Calculations on a pair of substitutional titanium atoms on the Al sublattice of NiAl (space group Pm-3m) (CsCl prototype, 108 atoms in the defect-free supercell) with r2SCAN yield a distance between the two titanium atoms in the most energetically favorable arrangement found of 4.04 angstrom.